Simulation summary

uncovered (110) surface of GeO2 with the rutile structure, ordered monolayer of the phosphonic acid C10H6F17O3P (R-PO(OH)2 → RPO3H* + H*, R = 1H,1H,2H,2H-perfluorodecyl, H* on a surface anion), coverage 2.8 molecules nm⁻², 1 per surface cell / BEEF-vdW on rev-vdW-DF2 geometries (remark: not checked against measurements; sensitive to the slab's thickness) / energy of reaction per attached molecule starting from the unfunctionalised substrate and the gas (negative if downhill) -3.05 eV
zero-bias junction of FE Hf0.5Zr0.5O2(001) (Pca2_1) with Ti-terminated TiN(111) on both sides, 8 cation planes thick, ordered alloy, rock-salt TiN strained to fit the film, abrupt single-domain model, polarization counted from cubic fluorite, with 1/2 O added and 1/2 H added for each outermost cation at its top interface, polarized away from the top interface / r2SCAN+rVV10 (remark: not checked against measurements; the film became distorted at an interface; the reference film became distorted at an interface) / n-type Schottky barrier shift at the top interface with respect to the stoichiometric case -0.15 eV
scission of surface-bound CHCCHCHCHC into surface-bound CHCCH and CHCHC on the N/Ti termination of TiN(100) / rev-vdW-DF2 (remark: this method missed its lab check) / barrier height from the adsorbed reactant to the transition state 1.58 eV
C on N's site beside a vacancy of N in free-standing monolayer h-BN / r2SCAN+rVV10 / favored charge state with the Fermi energy at the gap centre 0.00 e
a-C:H with 36 at.% H (modeled as C96H54), reaction C=C + HCl → C(Cl)-CH of one molecule with one C=C bond, at one 1.36 Å bond picked as typical, with the attacked C bonded to 3 C, and the double bond's other C to 3 C at angles of 117° and 117° to the bond, in the product / r2SCAN+rVV10 (remark: the glass is a bond-switching model) / Bader charge on the attacked C atom 0.12 e / Bader charge of the double bond's other C 0.04 e / Bader effective charge of the Cl atom originating from the molecule -0.27 e / AIM charge on the hydrogen atom being transferred 0.02 e
orthorhombic (Pca2_1) ZrO2(001) ferroelectric capacitor with W(110) electrodes at zero bias, 8 cation planes thick, bcc W strained to fit the film, abrupt single-domain model, polarization counted from cubic fluorite, with 1/2 N added for each outermost cation at its top interface, polarized away from the top interface / PBEsol on r2SCAN+rVV10 geometries (remark: not checked against measurements) / n-type Schottky barrier shift at the top interface with respect to the stoichiometric case -0.09 eV
P substituting for Si at the coincidence interface of tetragonal MoSi2(110) with TiN(001), substituting on the most open Si site, one solute atom per 1.06 nm², matched at 6:12 surface cells, rotated by 1.7°, TiN strained by 2.7% and -3.8% / DFT-r2SCAN (remark: not checked against measurements; an idealized interface, with no sites tried inside the TiN) / energy change on moving the solute from a substitutional site in bulk MoSi2 to the segregation site -0.55 eV
gas-phase oxidative addition of N2H4 to NiCl2 to form Ni(NH2)2Cl2 / ωB97M-V//ωB97X-D3(BJ) (remark: spin-contaminated) / Eckart tunneling correction factor at 100 °C for the highest transition state on the triplet path 1 / Eckart tunneling correction factor at 200 °C for the highest transition state on the triplet path 1 / Eckart tunneling correction factor at 300 °C for the highest transition state on the triplet path 1 / Eckart tunneling correction factor at 400 °C for the highest transition state on the triplet path 1
amorphous In-Ga-O with In:Ga = 1:1, Ga atom (bonded to 4 O at 1.79 to 1.86 Å), pristine structure from quench run 7 / DFT-r2SCAN (remark: such values missed their lab check; a learned potential made the glass) / ⁷¹Ga QCC (C_Q) 18.7 MHz / quadrupolar asymmetry parameter ηQ 0.34
antipolar orthorhombic (Pbca) ZrO2 with Ti on 12.5% of the cation sites, clamped to the polar phase's (001) plane at -2% biaxial strain, in its own lowest orientation, one quasi-random Zr28Ti4O64 cell / HSE06 on r2SCAN+rVV10 geometries (remark: not checked against measurements) / highest occupied energy level vs. that of the ferroelectric Pca2_1 film, aligned on the anions -0.11 eV / CBM relative to the polar Pca21 film's CBM, anion-aligned -0.19 eV
the aqueous cleavage of the Si-O bond of SiF3-OSn(OH)3 (a cluster model of a silicate of Sn) by water, 3 further explicit waters, in pure water, associative path / r2SCAN-D4/SMD//B3LYP-D4 (remark: this method missed its lab check; no saddle was found, so a constrained structure stands in for it; includes the metal's uptake of water; the metal may hold too few waters; forms with a further bridge, which can be much lower, were left out) / ΔG(TS4) vs. separated reactants (Si–O cleavage, 25 °C) -32.1 kJ/mol
single Re atom on freestanding monolayer 1H-WSe2 with an O_Se substitutional defect in the upper face / HSE06+rVV10 on r2SCAN+rVV10 geometries (remark: not checked against measurements; leaving the opening costs more; a lower state that displaces an atom of the sheet isn't counted) / Eb for penetration through the sheet, from the most stable site 1.17 eV